compound, space group, case, functional, remark, specific surface energy [J/m²]
1T-GeI2, -, (0001)-oriented surface, optB86b-vdW, -, 0.14
Pd3PaSe4, P4_2/mmc, (001)-oriented surface, r2SCAN+rVV10, -, 0.64
SrPdSb, Pnma, (210)-oriented surface, r2SCAN+rVV10, -, 0.87
Sm2Hf2O7, Fd-3m, (111)-oriented surface, r²SCAN, may be polar, 1.70
LaCoSn2, Cmcm, "(001) surface, no spin", r2SCAN+rVV10, -, 1.21
Rb2Cd2O3, P2_1/c, (11-1)-oriented surface, r2SCAN+rVV10, -, 0.63
A15 Mo3Si, -, (100)-oriented surface, r²SCAN, -, 2.78
LiBeP, P4/nmm, (001) surface, r²SCAN, -, 0.43
HgCrO4, Cmcm, "(112)-oriented surface, no spin", r2SCAN+rVV10, -, 0.38
ordered Hf0.5Zr0.5O, P-6, (11-20)-oriented surface, r²SCAN, -, 1.79
CsTa3Se6, P-31m, (11-20) surface, GGA-PBE, perhaps lowered by a distortion, 0.21
BaIr6B2, P4/mmm, (001) surface, GGA-PBE, -, 0.84
BaNiRuAs2, P4/nmm, "(001) surface, another cut, no spin", r2SCAN+rVV10, -, 1.04
SrHf2Pd2, I4/mmm, "(001) surface, another cut", r²SCAN, -, 1.29
Sc2BC2, I4/mmm, (110) surface, r²SCAN, -, 1.30
Mg2HfNb6O11, P-3m1, "(10-10)-oriented surface, another cut", r²SCAN, -, 1.73